Compound & Case & Theory & Remark & Energy of the initial state relative to the neutral passivated site alone and HF in the gas [eV] & Energy of the transition state relative to the neutral passivated site alone and HF in the gas [eV] & Energy of the final state relative to the neutral passivated site alone and HF in the gas [eV] & Reaction energy from separated reactants to separated products [eV] \\
\hline
SiO₂ on Si₀.₇₅Ge₀.₂₅(110) pseudomorphic to Si & Si dangling bond (backed by three Si, a centre of the Pb family) near the interface, 0.9 Å into the Si0.75Ge0.25 from interface 1, total charge 0, reaction: Si-H + HF → Si-F + H2 & r2SCAN+rVV10 & one path at one site in one model; not checked against measurements & -0.46 & 1.17 & -0.98 & -1.02 \\